Crystal & Case & Theory & Remark & Result \\
\hline
am-SiO2 with a surface OH concentration of 4.1 per nm² & Si atom (in Cl2Si; bonded to 2 Cl, and to O and Si of the surface) of reacted SiCl2 (inserted into a surface Si-O bond), adsorbed at an areal density of 0.69/nm² & HSE06 ΔSCF on r²SCAN+rVV10 geometries & its lab check passed, but had no case like this; one small patch, and a learned potential made the glass; the surface is metastable, as it has a lower form; other products may be lower & Si 2p3/2 XPS peak position on a binding-energy scale zeroed at the adsorbate-free surface's vacuum level and calibrated with one measured line 108.57 eV; Si 2p3/2 BE shift from the substrate signal -0.34 eV \\
bare W(110) slab & reaction AlMe2(OiPr) → AlC4H10O* + CH3* (AlMe2(OiPr) = isopropoxodimethylaluminium) at a full inhibitor layer of bis(dimethylamino)dimethylsilane (bound by SiMe2(NMe2)2 → SiC4H12N* + C2H6N*; 1.3 per nm²), less one molecule per cell,, 10 Pa gas pressure, 1.48 nm² cell & transition-state theory on optB88-vdW//r²SCAN+rVV10 & not checked against measurements; with estimated vibrations & log10 of the rate constant from the adsorbed state in s⁻¹ at 250 °C 12.3 \\
a-InGaZnO (In:Ga:Zn = 4:2:3) & Zn atom (bonded to 4 O; 2.65 Å from the defect) at interstitial H (charge -1; as a hydroxyl; nearest metals Zn at 2.7 Å, Ga at 2.7 Å, Zn at 2.7 Å, In at 2.8 Å and In at 3.0 Å) & r2SCAN & such values missed their lab check; a learned potential made the glass; metals trap two of the electrons, and in HSE06 such forms are almost never as stable as charge +1; includes a lasting rearrangement of the glass & zinc-67 quadrupolar coupling C_Q 20.5 MHz; EFG tensor asymmetry 0.33 \\
free-standing (001) slab of tetragonal (P42/nmc) Hf0.5Zr0.5O2 with 6 cation layers & indexing basis (a, b, c) = (3.6, 3.6, 5.2) Å, interleaved Hf and Zr planes, 1×2 surface mesh, both faces bare & one-shot HSE06 on r²SCAN+rVV10 orbitals and geometries & this method missed its lab check; it may have no barrier to the lower form; only metastable; the k-mesh can miss a band edge & ionisation energy from the bulk band edge (mean of both faces) 8.93 eV \\
bare (111) face of Cu & one impact of a neutral 25 eV Ar atom, perpendicular incidence, nominal impact point 0.1 Å from the topmost Cu, incidence axis 0.10 Å from Cu in the top layer and 1.36 Å from Cu 2.1 Å below that layer, T_s = 0 K, depth zero at the host's topmost atom and increasing into the bulk & r²SCAN molecular dynamics & one trajectory, not a mean & ΔPE at 1.2 fs -0.03 eV; ΔPE at 7.1 fs -0.02 eV; ΔPE at 13 fs 0.15 eV; ΔPE at 19 fs 1.34 eV; ΔPE at 25.6 fs 12.70 eV; ΔPE at 27.1 fs 16.06 eV \\
the reaction MoO(OH)Cl2* + H* → MoOCl2* + H2O* on Mo(110) & - & optB88-vdW//rev-vdW-DF2 & the same calculation in rev-vdW-DF2 missed its lab check; the saddle is only one stage's, and another may be higher; DFT didn't follow the whole path; further bonds break past the saddle & barrier height from the separately adsorbed reactants 1.44 eV \\
bare Ir(111) & reaction ZnEt* → Zn* + Et* (further dissociation; following ZnEt2 → ZnEt* + Et*; the grafted Zn is bonded to three Ir of the surface), 1.02 nm² cell & RPBE//r²SCAN+rVV10 & not checked against measurements & activation energy 0.80 eV; reverse reaction barrier 0.26 eV \\
HBr on clean monoclinic ZrO2(-111) & coverage 0.75 per nm², reacted: split into Br (on Zr) and H (on O), 1 Br-H bond opened & r²SCAN+rVV10 & not checked against measurements; other products may be lower & reactive adsorption energy from the gas (negative if exothermic) -2.24 eV \\
elemental silicon (Si) & pair made of an In substitutional and a B substitutional, total spin moment of 0 μB in the 0 charge state and 1 μB in the -1 charge state & DD-r²SCAN & the spin is unsure & configuration coordinate displacement ΔQ for the 0/-1 transition 1.42 amu^½ Å; maximum atomic displacement between charge states 0 and -1 0.11 Å \\
β-trisilicon tetranitride & Au dopant on a Si site, lowest-energy structure taken separately for each charge & HSE06 & the spin is unsure; the supercell may bias an open shell's anisotropy; not checked against measurements & defect level E(-1/-2) − E_v, hydrostatic strain with ΔV/V₀ = -1.5% 2.506 eV; defect level E(-1/-2) − E_v, hydrostatic strain with ΔV/V₀ = +1.5% 2.312 eV; thermodynamic transition level ε(-1/-2) relative to the valence band maximum under -2% biaxial strain in the (001) plane 2.579 eV; thermodynamic transition level ε(-1/-2) relative to the valence band maximum under +2% biaxial strain in the (001) plane 2.259 eV; CTL (-1/-2) from the valence band edge at -1% strain, [100] uniaxial loading, most favourable orientation 2.408 eV; CTL (-1/-2) from the valence band edge at +1% strain, [100] uniaxial loading, most favourable orientation 2.390 eV \\
bilayer of a-Al2O3 on top of a-In3GaZn2O8 & O atom (bonded to 2 Al at 1.75 to 1.91 Å and 1 In at 2.21 Å; 2.5 Å from the defect's centre; 0.9 Å into the amorphous Al2O3 from the interface) at an O vacancy (charge 0; 0.1 Å into the amorphous In3GaZn2O8 from the interface) in a stack & HSE06 ΔSCF & atoms' shifts narrowly missed their lab check; one small model of the interface; not converged with the cell's size & defect-induced shift in the O 1s binding energy of the same atom 0.42 eV \\
Hf-site Ti in free-standing 1T-HfS2 single layer & - & HSE06 & such values missed their lab check & charge-state transition level (0/-1) referenced to the VBM 1.67 eV; charge-state transition level (0/-1) under the CBM 0.51 eV; CTL (0/-1) w.r.t. vacuum -5.39 eV; charge-state transition level (-1/-2) referenced to the VBM 2.71 eV; charge-state transition level (-1/-2) under the CBM -0.53 eV; CTL (-1/-2) w.r.t. vacuum -4.34 eV \\
P42/nmc-phase Hf0.5Zr0.5O2 with 6.25% Al and 3.12% Ce cation substitution, compensated by vacancies on 1.56% of the O sites & fully relaxed, single Zr15Hf14Al2CeO63 SQS & PBEsol & not checked against measurements; the tetragonal cell is distorted, and is tetragonal only on average; the cell is held, and may deform if free & ε_∞ (mean) 5.29 \\
the reaction Ru(cymene)(chd)* → Ru(cyclo[C(CH(CH3)2)CHCHC(CH2)CHCH])(chd)* + H* on Ru(0001) precovered with 0.6 cymene per nm² & 1.59 nm² cell, chd: 1,3-cyclohexadiene, cymene: p-cymene & harmonic transition-state theory on RPBE//rev-vdW-DF2 & may be too fast, as any rise to the separated fragments isn't counted; the reactant is unbound in this method, so this means little & base-10 logarithm of the forward reaction rate constant in s⁻¹ at 200 °C 7.8; base-10 logarithm of the forward reaction rate constant in s⁻¹ at 300 °C 8.7; base-10 logarithm of the forward reaction rate constant in s⁻¹ at 400 °C 9.4 \\
HCN* → CN* + H* on Al/Ni-terminated NiAl(110) with 7.5 preadsorbed Al(CH3) per nm² & lateral cell area: 0.94 nm² & harmonic transition-state theory on optB88-vdW//rev-vdW-DF2 & the same calculation in rev-vdW-DF2 missed its lab check on clean surfaces' barriers; the barrier may be too high, as the path starts above the reactants' lowest state; the saddle has no imaginary mode on a rigid slab; the layer rearranges into a higher form than its reference, and a lower one may exist; may be too fast, as any rise to the separated fragments isn't counted & base-10 logarithm of the reaction probability per incident gas molecule at 300 °C, if not blocked by the layer -16.9 \\
the gas-phase dissociative electron attachment e⁻ + C3F6 → CF3CCF2 + F⁻ & parent molecule: hexafluoropropene & PBE0-D3(BJ)//ωB97X-D3(BJ) & not checked against measurements & thermochemical reaction threshold ΔE(0 K) 1.79 eV \\